{"formula": "alpha-Al2O3", "sg": "R-3c", "case": "Pt on Al's site, net spin 1 μB at charge 0 and 2 μB at charge -1", "xc": "HISS", "remark": "such barriers missed their lab check, and real ones can be far lower", "classical electron capture barrier at charge 0 from the configuration coordinate diagram [eV]": 0.70, "activation barrier for capture of an electron at charge 0, Marcus model [eV]": 0.74, "ΔE_b for h⁺ capture (Marcus), initial charge state -1 [eV]": 1.69}
{"formula": "monoclinic HfO₂", "sg": "No. 14", "case": "Sr-on-Hf substitution next to a vacancy on the O sublattice, charge -1, spin 1/2, on the O site with 3 Hf at a mean 2.08 Å, about C1 symmetry, nucleus: Sr with 6 O at 2.27 to 2.54 Å, part of the defect, 3.74 Å from the atom with the most spin", "xc": "r2SCAN on HSE06 geometries", "remark": "the isotropic part lacks core polarization", "strontium-87 Fermi-contact hyperfine coupling [MHz]": -82.3, "b(⁸⁷Sr) (hyperfine convention A∥ = a + 2b) [MHz]": -7.14}
{"formula": "MoBr₄ on Si-terminated Mo₃Si(110) with 5.9 I atoms per nm² preadsorbed", "case": "cell cross-section 1.35 nm^2", "xc": "r2SCAN+rVV10//rev-vdW-DF2", "remark": "the same calculation in rev-vdW-DF2 missed its lab check on clean surfaces; an adsorbed state may be short-lived; it may split as it lands; it binds differently on the clean surface", "adsorption energy relative to that on the clean surface (positive = destabilized) [eV]": 2.85}
{"formula": "unsupported 3-cation-layer Hf₀.₅Zr₀.₅O₂ (011) slab cleaved from the antipolar Pbca phase", "case": "indexing cell: 10.0 × 5.2 × 5.1 Å, cation order: alternating Hf/Zr planes, adsorbates: none", "xc": "r2SCAN+rVV10", "remark": "not checked against measurements; the film left that phase as it relaxed, and what it became depends on the search", "absolute vacuum-level difference between the two surfaces [eV]": 0.02}
{"formula": "third transition state in the aqueous cleavage of the B-N bond of B(OH)2-NHBH2 (a cluster model of boron nitride) by water", "case": "3 further explicit waters, in pure water, associative path; at this point: B-N breaks", "xc": "B3LYP-D4/C-PCM", "interatomic distance r(B-N) for the bond to the departing group [Å]": 1.876, "magnitude of the unstable-mode frequency [1/cm]": 215}
{"formula": "BiSbTe₃", "sg": "No. 10", "case": "N interstitial defect, ordered alloy", "xc": "HSE06", "remark": "a lower state may be missing; a further charge may be stable; this method missed its lab check", "q_max (stable charge states) [e]": 0.00, "lowest stable charge state [e]": -1}
{"formula": "pristine (111) facet of Ir", "case": "ordered monolayer of the thiol C11H24S (R-SH → RS* + ½ H2, R = undecyl), packing density 5.24 molecules/nm², 1 per supercell", "xc": "BEEF-vdW on rev-vdW-DF2 geometries", "remark": "not checked against measurements; a thicker slab probably binds a little more strongly", "ΔE_rxn per molecule (vs uncoated surface + gas, negative if favourable) [eV]": -2.03}
{"formula": "a Si vacancy with added 2 H near the interface of HfO2 on Si(001)", "case": "3.1 Å into the Si from interface 1, the upper (001) face of Si against HfO2", "xc": "HSE06", "remark": "one site in one model", "M_tot (spin) for charge state +1 [μB]": 1, "peak single-atom spin from Hirshfeld population analysis, on Si, in the +1 charge state [μB]": 0.30}
{"formula": "Sn-substituted ZrO₂ (monoclinic, P21/c) with a Sn cation fraction of 6.25%", "case": "ε_xx = ε_yy = 0% referred to the polar phase's (111) plane, this phase's own lowest-energy orientation, one SQS realization, Zr₃₀Sn₂O₆₄", "xc": "r2SCAN+rVV10", "remark": "the monoclinic phase is strongly distorted", "average Bader charge of Sn [e]": 2.59, "average Bader charge of Zr [e]": 2.69, "average Bader charge of O [e]": -1.34}
{"formula": "the reactant complex of the gas-phase protolysis In(CH3)2(NH2) + NH3 → In(CH3)(NH2)2 + CH4", "case": "singlet", "xc": "ωB97M-V//ωB97X-D3(BJ)", "remark": "not checked against measurements", "298 K enthalpy referenced to the isolated reactants [kJ/mol]": -61.5}
{"formula": "a single B adatom on monolayer 1T-SnS2", "xc": "rev-vdW-DF2", "remark": "the same calculation in r2SCAN+rVV10 missed its lab check on barriers", "E_d (hopping, easiest direction) [eV]": 1.777}
{"formula": "one argon atom introduced into the amorphous Ti₃₅Al₁₅N₅₀ structure", "case": "avg. over cells, w/o tunneling", "xc": "RPBE + harmonic transition-state theory on rescaled r2SCAN geometries and vibrations", "remark": "not checked against measurements; a site's energy may be too low, if the glass itself settled; a cell of the glass isn't fully settled; the settled glass's own saddles weren't calculated, which makes the barrier unsure; a most stable site has a host atom moved to another place, and a lower one may have been missed; an unconverged hop may be higher; the glass itself settled at a site, which makes this unsure; mostly host atoms move at a saddle, so the prefactor is poor; for H in metallic glasses such barriers are mostly above the measured ones; a learned potential made the glass; may be off by several orders of magnitude", "common logarithm of the diffusion coefficient D (m² s⁻¹) at 25 °C": -84.3, "common logarithm of the diffusion coefficient D (m² s⁻¹) at 100 °C": -68.8, "common logarithm of the diffusion coefficient D (m² s⁻¹) at 400 °C": -41.3}
{"formula": "gaseous NF3", "case": "name: nitrogen trifluoride", "xc": "binary-encounter-Bethe (BEB) theory on G0W0 levels//ωB97X-D3(BJ)", "remark": "not checked against measurements", "total electron impact ionisation cross-section at 15 eV [Å²]": 0.0428, "total electron impact ionisation cross-section at 20 eV [Å²]": 0.515, "total electron impact ionisation cross-section at 30 eV [Å²]": 2.00, "total electron impact ionisation cross-section at 50 eV [Å²]": 3.83, "total electron impact ionisation cross-section at 70 eV [Å²]": 4.68, "total electron impact ionisation cross-section at 100 eV [Å²]": 5.13}
{"formula": "rutile TiO₂", "case": "Cr-on-Ti substitution, charge 0, spin 1, about C2 symmetry, nucleus: Ti with 6 O at 1.92 to 2.05 Å, 3.52 Å from the atom with the most spin, mean of 4 alike", "xc": "DD-PBE0 on HSE06 geometries", "Voronoi atomic spin population ρ [electrons]": 0.009}
{"formula": "BCl3 adsorbed on GaN(0001), with three Cl for every four top Ga atoms", "case": "coverage 0.95 per nm², intact", "xc": "r2SCAN+rVV10", "remark": "distant slab atoms move, so it may depend on the cell's size; the slab has an unscreened polarization field", "distortion energy of the surface on adsorption [eV]": 0.00, "adsorbate preparation energy [eV]": 0.00, "interaction energy between the deformed adsorbate and the deformed surface [eV]": -0.31, "nonlocal dispersion contribution to the adsorption energy [eV]": -0.23, "zero-point vibrational energy difference upon adsorption [eV]": 0.01, "ω_max of the adsorbate (harmonic) [1/cm]": 945}
{"formula": "baddeleyite (ZrO₂)", "case": "Pt-on-Zr substitution, M_tot = 2 μ_B at q = +2, M_tot = 1 μ_B at q = +1", "xc": "HISS", "remark": "the same atoms are lower as another defect; such values missed their lab check", "photoluminescence linewidth at 0 K for recombination of a conduction-band electron with the defect in charge state +2 [eV]": 0.55}